| Compound | Symmetry | Method | Magnetization M [μB/atom] |
|---|---|---|---|
| C₃Sb₄ | No. 12 | r2SCAN+rVV10 | 0.00 |